Formula  Symmetry  Case  Functional  Remark  Result
hexagonal ordered Mg1.5Zn0.5In  P-62m  -  r²SCAN+SOC  doubtful  average DOS within approximately ±0.4 eV of the Fermi level 0.393 states/eV per atom
trigonal ordered SnS0.5Se1.5  P3m1  neutral antisite Sn on the S sublattice, 24-atom supercell, elemental reference states  MACE-MPA-0+D3(BJ) (machine-learned potential)  -  ΔEf 0.96 eV
diamond cubic Si(110) surface  -  film thickness: 5.8 Å, termination: H  DFT (PBE)  -  slab thickness between the outermost non-H nuclei 3.828 angstrom; minimum interatomic distance excluding H atoms 2.357 angstrom
RbAu4In2  I4/mcm  Cs substituting for Rb, 1 in 4  DFT (PBE)  doubtful: it includes the strain energy of another functional's geometry  substitutional energy 0.25 eV
Ta2NbSi6  -  thin film exposing the (001) face, ~13 Å thick ({0001} of the parent hexagonal lattice), outermost Ta replaced by Mo  WC  -  work function 4.46 eV
HfPtGe2  Pmn21  (100) surface, 7.6 Å film  r2SCAN meta-GGA  -  work function 4.42 eV
InGaN2  P3m1  neutral Ga vacancy (site 2 of 2), 32-atom cell  DFT (PBEsol)  -  average outward displacement of the defect's nearest neighbors 0.244 angstrom; maximum host-atom displacement 0.260 angstrom
orthorhombic Ta2Co4AlAg  Cmmm  -  DFT (PBE)  -  average DOS within approximately ±0.4 eV of the Fermi level 0.815 states/eV per atom; near-EF spin polarization 16.19 %; largest local magnetic moment (spin contribution) 0.293 μ_B; mixing energy relative to TaCo2Ag and TaCo2Al in the P4/mmm structure 10.48 meV per atom
monoclinic WGeSn  C2/m  -  DFT (PBEsol)  -  shortest nearest-neighbor distance 2.667 angstrom
WMoS4  -  sheet  PBE0  -  ionization potential 6.67 eV
orthorhombic YInAl2O6  Imm2  -  WC  doubtful: it includes the strain energy of another functional's geometry  E_form -2.83 eV atom⁻¹
2H-AlP(11-20) surface  -  11.6 Å thick layer  rSCAN  doubtful: it includes the strain energy of another functional's geometry  surface energy σ 0.95 J m-2